O-covered Ir(111) (0.25 ML, fcc sites, 2×2), surface Ir atom (bonded to 9 Ir, and to O and C of the adsorbate; 1.3 Å below the adsorbate-free surface's top heavy atom) beside reacted CoCp(CO)2 (split into C6H5CoO (on Ir) and CO (on Ir)), adsorbed at a surface density of 0.98 × 10¹⁴ per cm² by r2SCAN ΔSCF on r2SCAN+rVV10 geometries (remark: its lab check passed, but had no case like this; other products may be lower) → binding energy of the Ir 4f7/2 photoemission line (zero at the Fermi level, calibrated using one measured line) 60.47 eV, Ir 4f7/2 binding energy shift relative to the substrate peak -0.33 eV, initial-state term of ΔE_B(Ir 4f7/2) relative to the substrate line -0.36 eV, final-state contribution to the Ir 4f7/2 core-level shift relative to the substrate peak 0.03 eV